First-principles data

compound  space group  case  functional  remark  result
ScNi4Ga  F-43m  -  OFR2  -  density of states within about 0.4 eV of the Fermi level 0.765 states/eV per atom
Mg-Y-Zn compound Mg8YZn4  C2/m, monoclinic  neutral vacant yttrium site, calculated in a cell of 52 atoms  LDA  -  density of states within about 0.4 eV of the Fermi level 0.370 states/eV per atom
Ru2ZnO6 (ruthenium zinc oxide)  P42/mnm, tetragonal  -  GGA-PBEsol  doubtful: the average over energy may be far from the value at the Fermi level itself, and can even change the other way  density of states within about 0.4 eV of the Fermi level 0.567 states/eV per atom
W3VS7Se  P3m1, trigonal  -  r2SCAN+D3(BJ)  -  density of states within about 0.4 eV of the Fermi level 0.120 states/eV per atom; spin polarisation near the Fermi level -44.51 %; largest spin moment on one atom 0.928 μB
WTiC2  P31m  Mn substituting for Ti (3-fold site), 1 in 9  r2SCAN+rVV10  -  density of states within about 0.4 eV of the Fermi level 0.427 states/eV per atom
Zr6InAl  Pm-3  V substituting for Zr, 1 in 24  r²SCAN  doubtful: the cells may be in different spin or electronic states, so their differences needn't come from the stated change  density of states within about 0.4 eV of the Fermi level 1.051 states/eV per atom
Cr-Ir-Zn compound CrIr2Zn  P4/mmm, tetragonal  neutral hydrogen interstitial, calculated in a cell of 32 atoms  r²SCAN  -  density of states within about 0.4 eV of the Fermi level 0.647 states/eV per atom
Pd-Ni-Sn compound Pd3NiSn6  P21/c, monoclinic  -  GGA-PBEsol  -  density of states within about 0.4 eV of the Fermi level 0.424 states/eV per atom